Compound; Case; Method; Remark; Average high-frequency dielectric constant ε_∞
polar orthorhombic HfO2 (space group Pca2_1) with 3.12% of the cations replaced by Ba and 6.25% by Nb; stress-free, Hf29Nb2BaO64 SQS supercell, one configuration; r2SCAN; not checked against measurements; 4.82
t-phase (P42/nmc) HfO2 with Sc dopants on 6.25% of cation sites and both compensating (1.56%) and uncompensated (3.12%) vacancies on the O sublattice; stress-free, Hf30Sc2O61 SQS supercell, one configuration; PBEsol; "not checked against measurements; the tetragonal cell is distorted, and is tetragonal only on average"; 5.52
charge-compensated Ba-doped tetragonal Hf0.25Zr0.75O2 (P42/nmc) with Ba on 6.25% of cation sites and vacancies on 3.12% of O sites; stress-free, Zr23Hf7Ba2O62 SQS supercell, one configuration; HSE06; "not checked against measurements; the tetragonal cell is distorted, and is tetragonal only on average"; 4.58
monoclinic (P21/c) ZrO2 with Ce on 6.25% of the cation sites, with the dopants filling adjacent cation planes in turn, normal to the polar phase's c axis; stress-free, Zr30Ce2O64 cell; r2SCAN+rVV10; not checked against measurements; 5.01
polar orthorhombic (Pca21) ZrO2 with Cr on 6.25% of the cation sites and compensating vacancies on 1.56% of the O sites; stress-free, one quasi-random Zr30Cr2O63 cell; LDA; not checked against measurements; 5.62
charge-compensated Ba-doped tetragonal Hf0.5Zr0.5O2 (P42/nmc) with Ba on 6.25% of cation sites and vacancies on 3.12% of O sites; stress-free, Hf15Zr15Ba2O62 SQS supercell, one configuration; r2SCAN+rVV10; "not checked against measurements; the tetragonal cell is distorted, and is tetragonal only on average"; 4.83
sub-stoichiometric tetragonal Hf0.5Zr0.5O2 (P42/nmc) with 3.12% uncompensated vacancies on O sites; stress-free, Hf16Zr16O62 SQS supercell, one configuration; LDA; not checked against measurements; 5.99
germanium-doped tetragonal-phase ZrO2 (P42/nmc), doping level 6.25% of cation sites; stress-free, Zr30Ge2O64 SQS supercell, one configuration; r2SCAN; not checked against measurements; 5.01
tetragonal (P42/nmc) ZrO2 doped with 12.5 cation% Ge clustered on neighboring cation sites; no applied stress or strain, modeled with a Zr28Ge4O64 cell; PBEsol; not checked against measurements; 5.46
lanthanum-doped Hf0.5Zr0.5O2 in the polar Pca2_1 phase, La on 6.25% of cation sites with compensating V_O on 1.56% of O sites; stress-free, Hf15Zr15La2O63 SQS supercell, one configuration; r2SCAN; not checked against measurements; 4.83
monoclinic P21/c polymorph of ZrO2 doped with lanthanum (12.5% of metal sites, each cation plane normal to the polar phase's b axis filled before the adjacent one is started) and compensated by oxygen vacancies (3.12% of oxygen sites); no applied stress or strain, modeled with a Zr28La4O62 cell; LDA; not checked against measurements; 5.23
Hf0.5Zr0.5O2:Lu,Ta (3.12 and 3.12 cat%, respectively) in the monoclinic P21/c phase; stress-free, Hf15Zr15LuTaO64 SQS supercell, one configuration; HSE06; not checked against measurements; 4.39
HfO2:Gd,Ta (3.12 and 3.12 cat%, respectively) in the monoclinic P21/c phase; stress-free, Hf30GdTaO64 SQS supercell, one configuration; HSE06; not checked against measurements; 4.28
tetragonal (P42/nmc) HfO2 with Al on 12.5% of the cation sites and compensating vacancies on 3.12% of the O sites, with the dopants filling adjacent cation planes in turn, normal to the polar phase's a axis; no applied stress or strain, modeled with a Hf28Al4O62 cell; r2SCAN; "not checked against measurements; the tetragonal cell is distorted, and is tetragonal only on average; the cell is held, and may deform if free"; 4.50
lutetium-doped ZrO2 in the polar Pca2_1 phase, Lu on 6.25% of cation sites with compensating V_O on 1.56% of O sites; stress-free, Zr30Lu2O63 SQS supercell, one configuration; r2SCAN; not checked against measurements; 4.95
lanthanum- and germanium-doped Pca2_1 ZrO2 with the two dopants on 6.25% and 3.12% of the cation sites respectively and 1.56% of the O sites vacant for charge compensation; stress-free, Zr29La2GeO63 SQS supercell, one configuration; r2SCAN+rVV10; not checked against measurements; 4.97
tetragonal (P42/nmc) HfO2 with Fe on 12.5% of the cation sites and compensating vacancies on 3.12% of the O sites; stress-free, one quasi-random Hf28Fe4O62 cell; r2SCAN; "not checked against measurements; the tetragonal cell is distorted, and is tetragonal only on average"; 4.89
tetragonal (P42/nmc) Hf0.5Zr0.5O2 with uncompensated vacancies on 6.25% of the O sites; stress-free, one quasi-random Hf16Zr16O60 cell; HSE06; not checked against measurements; 5.41
yttrium–silicon co-doped tetragonal HfO2 (P42/nmc), on 6.25% and 3.12% of cation sites respectively, with 1.56% of O sites vacant as compensation; stress-free, Hf29Y2SiO63 SQS supercell, one configuration; LDA; not checked against measurements; 5.09
tetragonal polymorph of Hf0.5Zr0.5O2 (P42/nmc) with 3.12% of its cation sites taken by Y and 3.12% by Ta; stress-free, Hf15Zr15YTaO64 SQS supercell, one configuration; HSE06; not checked against measurements; 4.59
tetragonal (P42/nmc) Hf0.5Zr0.5O2 with La on 3.12% of the cation sites and Ta on 3.12% of the cation sites; stress-free, one quasi-random Hf15Zr15LaTaO64 cell; r2SCAN+rVV10; not checked against measurements; 4.94
tetragonal (P42/nmc) Hf0.5Zr0.5O2 with Gd on 6.25% of the cation sites, Ga on 6.25% of the cation sites and compensating vacancies on 3.12% of the O sites; stress-free, one quasi-random Hf14Zr14Gd2Ga2O62 cell; r2SCAN; not checked against measurements; 4.79
lanthanum- and aluminum-doped Pca2_1 Hf0.5Zr0.5O2 with the two dopants on 3.12% and 3.12% of the cation sites respectively and 1.56% of the O sites vacant for charge compensation; stress-free, Hf15Zr15LaAlO63 SQS supercell, one configuration; PBEsol; not checked against measurements; 5.28
charge-compensated In-doped tetragonal HfO2 (P42/nmc) with In on 6.25% of cation sites and vacancies on 1.56% of O sites; polar-phase (111) in-plane lattice, ε_∥ = +2%, this phase in its lowest-energy epitaxial orientation, single quasirandom Hf30In2O63 supercell; r2SCAN+rVV10; "not checked against measurements; the tetragonal cell is distorted, and is tetragonal only on average"; 4.66